According to r²SCAN, a CoCs3F5(112) slab in I4/mcm has a γ_surf of 0.26 J m-2.
According to r²SCAN, a SrNaBr3(0001) slab in R-3 has a γ_surf of 0.11 J m-2.
According to r²SCAN, a SiPN3(10-1) slab in P2_1 has a γ_surf of 1.40 J m-2.
According to r²SCAN, a ScRbO2(21-30) slab in P6_3/mmc has a γ_surf of 0.73 J m-2.
According to r²SCAN, the (010) surface of NaRhPb2 in Cmcm has a γ_surf of 0.39 J m-2.
According to r²SCAN, the (10-11) surface of Sc3TiO6 in R-3 (remark: may be polar) has a γ_surf of 1.51 J m-2.
According to r²SCAN+rVV10, a LaCa3Sb3(211) slab in P2_13 (remark: may be polar) has a γ_surf of 0.91 J m-2.
At the r²SCAN+rVV10 level, a C6H5OF(100) slab in P2_1 shows a γ_surf of 0.20 J m-2.
At the r²SCAN level, the (211) surface of Ga4GeSb2Se in I-42m shows a γ_surf of 0.64 J m-2.
According to r²SCAN, an Os4TaTi5(11-23) slab in R-3m has a γ_surf of 2.82 J m-2.
According to r²SCAN, an Al2MgSiN4(110) slab in I-42m has a γ_surf of 2.37 J m-2.
At the r²SCAN+U level, an α-MnF4(001) slab shows a γ_surf of 0.25 J m-2.
At the r²SCAN level, a Ni9NbSc2(112) slab in P4/mmm shows a γ_surf of 2.25 J m-2.
At the r²SCAN+rVV10 level, an In7Pt2Ca(103) slab in I4/mmm shows a γ_surf of 0.99 J m-2.
According to r²SCAN, an Y4TlS3(10-12) slab in P6_3/mmc has a γ_surf of 0.92 J m-2.
According to r²SCAN, the (110) surface of NaLiV2O6 in C2/c has a γ_surf of 0.36 J m-2.